r²SCAN run on half-Heusler ScRhTe finished: theoretical density = 7.40 g/cm3, crystal binding energy relative to isolated atoms = 5.11 eV atom⁻¹
rev-vdW-DF2 run on SrCdSi in P4/nmm finished: theoretical density = 4.98 g/cm3, energy relative to the most stable decomposition products = 68 meV/atom, total density of states (TDOS) at EF = 0.22 per eV per atom
r²SCAN run on Ca1 H6 Mg1 Rh1 in F-43m finished: theoretical density = 3.51 g/cm3, energy relative to the most stable decomposition products = 64 meV/atom, crystal binding energy relative to isolated atoms = 3.02 eV atom⁻¹, total density of states (TDOS) at EF = 0.20 per eV per atom
r²SCAN run on PtP2O7 in P21/c finished: theoretical density = 5.02 g/cm3, energy relative to the most stable decomposition products = -101 meV/atom, crystal binding energy relative to isolated atoms = 5.00 eV atom⁻¹ [expt.: PtP2O7 (phase not stated): density 4.85 g/cm³]
r²SCAN+rVV10 run on RbBr3 in P21 finished: theoretical density = 3.84 g/cm3, energy relative to the most stable decomposition products = 19 meV/atom, crystal binding energy relative to isolated atoms = 2.36 eV atom⁻¹
r²SCAN run on O6 Re1 Ta1 in R3 finished: theoretical density = 7.12 g/cm3, energy relative to the most stable decomposition products = 17 meV/atom, crystal binding energy relative to isolated atoms = 6.33 eV atom⁻¹
r²SCAN run on NbO(PO4) in P4/n finished: theoretical density = 4.00 g/cm3, energy relative to the most stable decomposition products = -37 meV/atom, crystal binding energy relative to isolated atoms = 6.12 eV atom⁻¹
r²SCAN run on Ba1 Ga2 In2 in I4/mmm finished: theoretical density = 6.47 g/cm3, energy relative to the most stable decomposition products = 1 meV/atom, crystal binding energy relative to isolated atoms = 3.01 eV atom⁻¹, total density of states (TDOS) at EF = 0.17 per eV per atom
r²SCAN run on Bi2 O5 Si1 in Cmcm finished: theoretical density = 7.93 g/cm3, energy relative to the most stable decomposition products = 15 meV/atom, crystal binding energy relative to isolated atoms = 4.91 eV atom⁻¹
r²SCAN+rVV10 run on Bi4 O7 in Pnma finished: theoretical density = 9.44 g/cm3, energy relative to the most stable decomposition products = 23 meV/atom, crystal binding energy relative to isolated atoms = 3.98 eV atom⁻¹
r²SCAN+rVV10 run on Au7 Co1 Cu2 O2 Pt1 in R3m finished: theoretical density = 15.95 g/cm3, energy relative to the most stable decomposition products = 41 meV/atom, crystal binding energy relative to isolated atoms = 4.32 eV atom⁻¹, total density of states (TDOS) at EF = 0.25 per eV per atom
r²SCAN run on As1 F6 Sb1 in Fdd2 finished: theoretical density = 3.85 g/cm3, energy relative to the most stable decomposition products = 6 meV/atom, crystal binding energy relative to isolated atoms = 3.71 eV atom⁻¹
r²SCAN run on H6 Ir1 K1 Pb1 in P4/nmm finished: theoretical density = 6.27 g/cm3, crystal binding energy relative to isolated atoms = 3.00 eV atom⁻¹
r²SCAN+D4 run on Cl2 O5 W2 in C2/m finished: theoretical density = 5.39 g/cm3, energy relative to the most stable decomposition products = 16 meV/atom
r²SCAN run on Os1 Sb2 in Pnnm finished: theoretical density = 11.07 g/cm3, energy relative to the most stable decomposition products = -61 meV/atom, crystal binding energy relative to isolated atoms = 4.46 eV atom⁻¹ [expt.: density 11.45 g/cm³ (loellingite)]
r²SCAN+rVV10 run on H6 K2 Ti1 in P-62m finished: theoretical density = 2.17 g/cm3, energy relative to the most stable decomposition products = -9 meV/atom, crystal binding energy relative to isolated atoms = 2.65 eV atom⁻¹
r²SCAN+rVV10 run on As1 Cl1 Te1 in C2/m finished: theoretical density = 4.92 g/cm3, energy relative to the most stable decomposition products = 33 meV/atom, crystal binding energy relative to isolated atoms = 2.67 eV atom⁻¹
r²SCAN run on As3 Si1 Zr2 in P-4m2 finished: theoretical density = 6.49 g/cm3, energy relative to the most stable decomposition products = 33 meV/atom, crystal binding energy relative to isolated atoms = 5.01 eV atom⁻¹, total density of states (TDOS) at EF = 0.26 per eV per atom
r²SCAN run on LiSnSb in R3m finished: theoretical density = 5.11 g/cm3, crystal binding energy relative to isolated atoms = 2.74 eV atom⁻¹, total density of states (TDOS) at EF = 0.139 per eV per atom
r²SCAN+rVV10 run on Ba2VN3 in Cmce finished: theoretical density = 5.59 g/cm3, energy relative to the most stable decomposition products = -184 meV/atom, crystal binding energy relative to isolated atoms = 5.32 eV atom⁻¹
r²SCAN run on Ca2 I1 Os1 Si1 in R3m finished: theoretical density = 5.48 g/cm3, energy relative to the most stable decomposition products = 37 meV/atom, crystal binding energy relative to isolated atoms = 4.50 eV atom⁻¹, total density of states (TDOS) at EF = 0.68 per eV per atom
r²SCAN run on Cl2 Ge1 Mg2 S2 in P21/m finished: theoretical density = 2.54 g/cm3, energy relative to the most stable decomposition products = 58 meV/atom, crystal binding energy relative to isolated atoms = 3.71 eV atom⁻¹
r²SCAN+rVV10 run on C5 Zn1 in P-3m1 finished: theoretical density = 3.45 g/cm3, energy relative to the most stable decomposition products = 29 meV/atom, crystal binding energy relative to isolated atoms = 6.68 eV atom⁻¹, total density of states (TDOS) at EF = 0.06 per eV per atom
GGA-PBEsol run on wurtzite MgS in P63mc finished: theoretical density = 2.08 g/cm3 [expt.: MgS (cubic, Fm-3m): density 2.68 g/cm³ (theoretical density)]